DFT results

Crystal  Symmetry  Case  Theory  Remark  Result  measured
LuHI2  P63/mmc  -  rev-vdW-DF2+SOC  -  directionally averaged hole effective mass (harmonic mean) 1.191 m0  -
C14H12Br4  #2  under 1.5 GPa pressure  r²SCAN+D3(BJ)  -  directionally averaged hole effective mass (harmonic mean) 1.264 m0  -
ZnTe  P6422  -2.4% biaxial strain in the (11-20) plane  HLE17  -  directionally averaged hole effective mass (harmonic mean) 0.186 m0  unstrained ZnTe (phase not stated): hole mass = 0.6 m_e (weighted average)
NaBrF  #139  constrained to the NaClF lattice  r2SCAN meta-GGA  -  directionally averaged hole effective mass (harmonic mean) 0.947 m0  -
CsHSe  P21/m  -  r2SCAN meta-GGA  -  directionally averaged hole effective mass (harmonic mean) 1.038 m0  -
Mg2Al2S3Te2  #164  -  BEEF-vdW  -  directionally averaged hole effective mass (harmonic mean) 0.435 m0; arithmetic mean of the Voigt and Reuss shear moduli 13.68 GPa; Young's modulus (Voigt–Reuss–Hill average) 34.23 GPa; elastic constant C11 81.43 GPa; elastic constant C12 26.08 GPa  -
C14H8Se2  #61  under 2 GPa pressure  DFT-LDA  -  directionally averaged hole effective mass (harmonic mean) 1.239 m0  -
CsYMnCl6  P-31c  -  GGA-PBEsol  doubtful  directionally averaged hole effective mass (harmonic mean) 4.428 m0  -
HgZn3S4  P3m1  -1% biaxial strain in the (0001) plane  TASK  -  directionally averaged hole effective mass (harmonic mean) 0.630 m0  -
KNiO6I  P312  -  SCAN  doubtful  directionally averaged hole effective mass (harmonic mean) 4.748 m0  -
ZnHfO3  #148  -  HSE06 hybrid DFT  doubtful  directionally averaged hole effective mass (harmonic mean) 1.489 m0  -
KBiSSe  #160  ordered R3m structure with 50% unlike-atom pairs  GGA-PBEsol  -  directionally averaged hole effective mass (harmonic mean) 1.456 m0; energy difference ΔE with respect to the R3m arrangement having 33% dissimilar-atom pairs 0.993 meV atom⁻¹  -
Ge3SeTe2  Pmmn  -  BEEF-vdW  -  directionally averaged hole effective mass (harmonic mean) 0.182 m0  -
HfZr2S3Se3  #146  -1.5% [11-20] uniaxial strain  rev-vdW-DF2  -  directionally averaged hole effective mass (harmonic mean) 0.279 m0; strain energy per atom 2.029 meV atom⁻¹; uniaxial stress σ (positive in tension) -1.768 GPa  -
Mg2Cd2S2SeTe  #38  -  GGA-PBEsol  -  directionally averaged hole effective mass (harmonic mean) 0.386 m0  -
MgHg2Zn2Te5  #21  -  AK13  -  directionally averaged hole effective mass (harmonic mean) 0.323 m0  -
K2HgSiSSe3  Cm  -  r²SCAN+D3(BJ)  doubtful  directionally averaged hole effective mass (harmonic mean) 1.170 m0  -
CClN  #107  -  optB88-vdW  doubtful  directionally averaged hole effective mass (harmonic mean) 1.579 m0  -
Ag4Ge2S4TeSe  #8  -2% (001) biaxial strain  r2SCAN meta-GGA  -  directionally averaged hole effective mass (harmonic mean) 0.771 m0; strain energy per atom 4.540 meV atom⁻¹; mean biaxial stress (tension positive) -1.443 GPa  -
lead(II) oxalate (PbC2O4)  #15  +0.8% (010) biaxial strain  vdW-DF2  doubtful  directionally averaged hole effective mass (harmonic mean) 1.661 m0  -
MgHg2Zn3Te6  #25  under 1 GPa pressure  r2SCAN meta-GGA  -  directionally averaged hole effective mass (harmonic mean) 0.221 m0  -
LiCd2InSe4  #121  +3% (001) biaxial strain  GGA-PBEsol  -  directionally averaged hole effective mass (harmonic mean) 0.315 m0; strain energy per atom 5.158 meV atom⁻¹; mean biaxial stress (tension positive) 0.998 GPa  -
KTlO  #12  -  vdW-DF  -  directionally averaged hole effective mass (harmonic mean) 1.987 m0  -
Sr3GeO  Pnma  -0.75% biaxial strain in the (001) plane  GGA-PBEsol  doubtful: the gap is so narrow that the bands may be inverted  directionally averaged hole effective mass (harmonic mean) 0.120 m0  -